Computed values

With DFT-r2SCAN, we obtain for scandium tantalate (ScTaO<sub>4</sub>) (I4<sub>1</sub>md) a volume of 11.9 Å³/atom.

Calculations on NbW<sub>3</sub> (P4/mmm) with LAK yield a DOS near E<sub>F</sub> (about ±0.2 eV) of 0.336 states/eV per atom and a mean Fermi speed of 7.680 10⁵ m/s.

Calculations on Nb2AlC (R-3m) (+3% biaxial strain in the (0001) plane, other dimensions held) with DFT-PBEsol yield a min. optical phonon freq. at Γ (imag. as negative) of 157.0 cm⁻¹.

With r2SCAN+SOC, we obtain for Ba<sub>2</sub>Ca<sub>2</sub>GaSn (P-1) a theoretical band gap of 0.00 eV.